DFT results

Q: What does ωB97X-D3(BJ) give for gaseous LaH(OiPr)2 (name: hydridodiisopropoxolanthanum)?
A: The La–H distance (center to ligand) is 2.186 Å, the La–O distance (center to ligand) is 2.163 Å, the hydrogen–lanthanum–oxygen angle is 112 degrees and the O-La-O bond angle is 111 degrees.